Calculated properties

[TASK] trigonal CdCu3O6Zn2 (P3m1): DOS near EF (about ±0.4 eV) = 0.420 states/eV per atom, spin polarisation in the vicinity of the Fermi level = -79.71 %, largest local magnetic moment (spin contribution) = 0.643 μB
[vdW-DF2] NbWRuNi (P-1): DOS near EF (about ±0.4 eV) = 0.767 states/eV per atom
[DFT (r2SCAN)] TiCrIr6 (P4/mmm): DOS near EF (about ±0.4 eV) = 0.731 states/eV per atom, spin polarisation in the vicinity of the Fermi level = 27.61 %, largest local magnetic moment (spin contribution) = 2.192 μB
[DFT (PBEsol)] tetragonal CoSiTi (P4/nmm): DOS near EF (about ±0.4 eV) = 0.742 states/eV per atom, highest zone-center phonon frequency of the computed cell = 429.3 cm-1
[DFT (r2SCAN)] tetragonal AsCuV (P4/nmm): DOS near EF (about ±0.4 eV) = 0.554 states/eV per atom
[DFT (r2SCAN)] trigonal Cd3Cu3S2Se4 (P-3m1) (remark: doubtful): DOS near EF (about ±0.4 eV) = 0.355 states/eV per atom
[HSE03] orthorhombic HfSn4V4Zr3 (Amm2) (remark: doubtful: the cells may differ in a second way, such as a distortion that only some of them made, so their differences needn't come from the stated change): DOS near EF (about ±0.4 eV) = 0.495 states/eV per atom
[DFT (r2SCAN)] monoclinic AsLa6P3Se2 (C2), biaxial ε∥ = +1.6%, (100) plane: DOS near EF (about ±0.4 eV) = 0.343 states/eV per atom, energy relative to the unstrained structure = 5.401 meV per atom, ⟨σ∥⟩ (tension positive) = 1.879 GPa
[MS-PBEl] triclinic Ag2Hf2ScY (P-1): DOS near EF (about ±0.4 eV) = 0.828 states/eV per atom
[rSCAN] orthorhombic CdPd (Pmma): DOS near EF (about ±0.4 eV) = 0.307 states/eV per atom
[hybrid DFT (HSE06)] tetragonal AlCrCu (P4/nmm): DOS near EF (about ±0.4 eV) = 0.274 states/eV per atom
[optB88-vdW] orthorhombic ordered V3Mo1.5W0.5 (Amm2): DOS near EF (about ±0.4 eV) = 1.064 states/eV per atom
[r2SCAN+SOC] Hf2TiZr6Ag3 (Cmmm), +1.5% biaxial strain in the (001) plane: DOS near EF (about ±0.4 eV) = 0.843 states/eV per atom
[hybrid DFT (HSE06)] La3Ni2O6 (I4/mmm): DOS near EF (about ±0.4 eV) = 0.160 states/eV per atom
[optB86b-vdW+U] orthorhombic BaCaMo4O8 (Amm2): DOS near EF (about ±0.4 eV) = 0.321 states/eV per atom
[DFT (r2SCAN)] orthorhombic ordered PtGe0.5Si0.5 (Pmn21): DOS near EF (about ±0.4 eV) = 0.244 states/eV per atom